formula; symmetry; case; method; result
CdInTeSe; P4/mmm; under uniaxial strain of +1.5% in the [110] direction; PBE+D4; "mean density of states in a window of roughly ±0.2 eV centred on EF 0.231 states/eV per atom; avg. Fermi velocity vF 11.15 10⁵ m/s; total energy per atom referenced to zero strain 1.781 meV per atom; uniaxial stress (tension positive) 1.372 GPa"
BaNi₂As₂O₈; R3̄; -; r²SCAN; magnetization M 0.00 μB per atom
PdNiAgIn₂; P3m1; -; GGA-PBEsol; cell volume per atom 17.7 Å^3/atom
CdCePd; P6̄2m; -; GGA-PBEsol; cell volume per atom 21.8 Å^3/atom